Simulation summary

CuAl3PN5 in I-42m by r2SCAN+rVV10 -> net spin moment 0.00 Bohr magnetons per atom